Q: What does harmonic transition-state theory on optB88-vdW//rev-vdW-DF2 give for the reaction Ru(Me-amd)2(CO)2* → Ru(CH3NC(CH3)NCH2)(Me-amd)(CO)2* + H* on Ru(10-15) precovered with 11.8 H per nm² (1.69 nm² cell, Me-amd: N,N'-dimethylacetamidinate) (remark: the same calculation in rev-vdW-DF2 missed its lab check on clean surfaces' barriers; an adsorbed state may be short-lived; may be too fast, as any rise to the separated fragments isn't counted)?
A: The log10 of the forward rate constant in s⁻¹ at 200 °C is 5.1, the log10 of the forward rate constant in s⁻¹ at 300 °C is 6.6 and the log10 of the forward rate constant in s⁻¹ at 400 °C is 7.7.

Q: What does harmonic transition-state theory on r²SCAN+rVV10//rev-vdW-DF2 give for the reaction tmm* → CH2CCH2* + CH2* on Al-terminated NiAl(100) (tmm: trimethylenemethane) (remark: the same calculation in rev-vdW-DF2 missed its lab check on barriers)?
A: The log10 of the forward rate constant in s⁻¹ at 200 °C is -9.0, the log10 of the forward rate constant in s⁻¹ at 300 °C is -5.1, the log10 of the forward rate constant in s⁻¹ at 400 °C is -2.3 and the log10 kb (s⁻¹ per site, unit coverages) at 300 °C is -4.0.